Calculated properties

crystal	symmetry	theory	result
AgY2LiTe4	P2/m, #10	r²SCAN+rVV10 shifted to the HSE06 gap	refractive index n at 589 nm for polarisation normal to (100) 3.24; refractive index at 589 nm for light polarized along b 3.49; refractive index nc at 589 nm 3.49
Bi3La6As2Te	C2/m, #12	r²SCAN+rVV10	partial DOS of Te 5s states at EF per eV and Te atom 0.002; partial DOS of Te 5p states at EF per eV and Te atom 0.041
Sn2Al3FeSc3	P-62m, #189	r²SCAN	average volume of scandium atoms by Bader partitioning 12.2 Å^3; average volume of iron atoms by Bader partitioning 26.7 Å^3; average volume of aluminum atoms by Bader partitioning 13.1 Å^3; average volume of tin atoms by Bader partitioning 35.3 Å^3
Co4La2Ge3P	P4mm, #99	r²SCAN	partial DOS of La 5d states at EF per eV and La atom 0.65; partial DOS of La 4f states at EF per eV and La atom 0.079; partial DOS of Co 3d states at EF per eV and Co atom 0.73; partial DOS of Ge 4s states at EF per eV and Ge atom 0.036; partial DOS of Ge 4p states at EF per eV and Ge atom 0.30; partial DOS of P 3p states at EF per eV and P atom 0.19
ethylene glycol (C2H6O2)	-	r²SCAN+rVV10 shifted to the HSE06 gap	RI (long-wavelength limit) 1.53; high-frequency dielectric constant ε∞ 2.35; real part of the complex refractive index at 589 nm 1.54; optical anisotropy Δn in the long-wavelength limit 0.013; double refraction for 589 nm light 0.013; Abbe number 81
PtIr4	I4/m, #87	r²SCAN	imaginary part of the interband dielectric function at 0.5 eV 227; imaginary part of the interband dielectric function at 0.75 eV 99; imaginary part of the interband dielectric function at 1 eV 55; imaginary part of the interband dielectric function at 1.25 eV 43; imaginary part of the interband dielectric function at 1.5 eV 39; imaginary part of the interband dielectric function at 2 eV 32
Mn2ZrWO8	Cmmm	r²SCAN+U	average volume of manganese atoms by Bader partitioning 8.2 Å^3; average volume of zirconium atoms by Bader partitioning 10.0 Å^3; average volume of tungsten atoms by Bader partitioning 8.5 Å^3; average volume of oxygen atoms by Bader partitioning 13.0 Å^3
Sc2AgS	Cmcm	r²SCAN	ΔEf -1.15 eV per atom
VTe3	P21/c, #14	r²SCAN+rVV10	electron effective mass me* along the b direction 2.9 m_0; electron effective mass me* along the c direction 3.7 m_0; effective electron mass along a* 14 m_0
Sn4AuTe2Se	P2/m, #10	r²SCAN+rVV10	partial DOS of Au 5d states at EF per eV and Au atom 0.043; partial DOS of Sn 5s states at EF per eV and Sn atom 0.055; partial DOS of Sn 5p states at EF per eV and Sn atom 0.37; partial DOS of Te 5s states at EF per eV and Te atom 0.026; partial DOS of Te 5p states at EF per eV and Te atom 0.20; partial DOS of Se 4p states at EF per eV and Se atom 0.12
NbHfSe4	P2/m, #10	r²SCAN+rVV10	average Hf Bader charge 2.00 e; average Nb Bader charge 1.68 e; average Se Bader charge -0.92 e
PdEuAt4O12	C2, #5	r²SCAN	minimum At–O interatomic distance 1.97 angstrom; minimum Pd–O interatomic distance 1.98 angstrom; minimum Eu–O interatomic distance 2.46 angstrom
V3Nb2As2	C2/m, #12	r²SCAN	ΔEf -0.49 eV per atom
Cu2GdLaO2S2	P4mm, #99	r²SCAN	magnetic moment 0.00 μB/atom
quasi-skutterudite Sn13Ru4Ce3	-	r²SCAN	magnetic moment 0.00 μB/atom
ZnSr2N2	I4/mmm, #139	r²SCAN	effective mass of conduction electrons within the a–b plane 0.67 m_0; electron effective mass me* along the c direction 0.23 m_0